{"formula": "Zn at the Σ3 (112)[1-10] symmetric tilt grain boundary in bcc W", "case": "one solute atom per 0.74 nm²", "xc": "r2SCAN", "remark": "only its sign was checked against measurements", "Rice-Wang change in the work of separation per solute atom (negative if embrittling) (solute at its most stable site on either fracture surface) [eV]": -1.43, "change in the work of separation per area (solute at its most stable site on either fracture surface) [J/m²]": -0.31}
{"formula": "Bi at the Σ13 (431)[-111] symmetric tilt grain boundary in fcc Cu", "case": "one solute atom per 0.98 nm²", "xc": "RPBE", "remark": "only its sign in r2SCAN was checked against measurements", "Rice-Wang change in the work of separation per solute atom (negative if embrittling) (solute left where the cleavage finds it) [eV]": -0.82}
{"formula": "Zr_Hf at the (-111) twin boundary in monoclinic HfO2", "case": "charge 0, one solute atom per 1.32 nm²", "xc": "HSE06", "remark": "not checked against measurements", "Rice-Wang change in the work of separation per solute atom (negative if embrittling) (solute left where the cleavage finds it) [eV]": 0.05}
{"formula": "Cu substituting for Al at the RuAl(110)/N-terminated TiN(111) coincidence interface", "case": "one solute atom per 1.64 nm², matched at 13:21 surface cells, rotated by 11.3°, TiN strained by 1.7% and -1.2%", "xc": "RPBE", "remark": "the same calculation in r2SCAN missed its lab check; an idealized interface, with no sites tried inside the TiN", "Rice-Wang change in the work of separation per solute atom (negative if embrittling) (solute on the TiN fracture surface) [eV]": 1.01}
{"formula": "Co_Cu at the θ-CuAl2(001)/TiN(001) CSL interface with Al termination of the θ-CuAl2", "case": "one solute atom per 0.72 nm², matched at 1:4 surface cells, rotated by 0°, TiN strained by 0.3% and 0.3%", "xc": "RPBE", "remark": "the same calculation in r2SCAN missed its lab check; an idealized interface, with no sites tried inside the TiN", "Rice-Wang change in the work of separation per solute atom (negative if embrittling) (solute on the TiN fracture surface) [eV]": 4.61}
{"formula": "Cu at the Ir(111)/TaN(0001) coincidence interface with N-terminated WC-type TaN", "case": "one solute atom per 1.02 nm², matched at 16:13 surface cells, rotated by 13.9°, TaN strained by 2.7% and 2.7%", "xc": "r2SCAN", "remark": "this method missed its lab check; an idealized interface, with no sites tried inside the TaN; the fracture surfaces are metastable", "Rice-Wang change in the work of separation per solute atom (negative if embrittling) (solute on the TaN fracture surface) [eV]": 1.00, "change in the work of separation per area (solute on the TaN fracture surface) [J/m²]": 0.16}
{"formula": "Ni in hcp Ru at the symmetric tilt grain boundary with boundary plane (11-23) and rotation axis [1-100]", "case": "one solute atom per 0.83 nm²", "xc": "RPBE", "remark": "only its sign in r2SCAN was checked against measurements", "Rice-Wang change in the work of separation per solute atom (negative if embrittling) (solute at its most stable site on either fracture surface) [eV]": -0.54}
{"formula": "Rh-substituting Mg at the [001] symmetric tilt Σ5 (310) grain boundary in CsCl-type RhAl", "case": "one solute atom per 0.84 nm²", "xc": "r2SCAN", "remark": "not checked against measurements", "Rice-Wang change in the work of separation per solute atom (negative if embrittling) (solute at its most stable site on either fracture surface) [eV]": -2.20, "change in the work of separation per area (solute at its most stable site on either fracture surface) [J/m²]": -0.42, "free-surface segregation energy from a substitutional site in bulk RhAl (negative if bound) (solute at its most stable site on either fracture surface) [eV]": -3.86}